1. ScIn2AlO6 (space group Cm), +1% uniaxial strain along [100], other dimensions held: DFT (PBE) (remark: doubtful) harmonic average of the effective mass of holes over crystal directions 2.831 m_e
2. BaSrHfPbO6 (space group Pmm2), on the lattice of BaSrHfTiO6: DFT (r2SCAN) (remark: doubtful) harmonic average of the effective mass of holes over crystal directions 0.693 m_e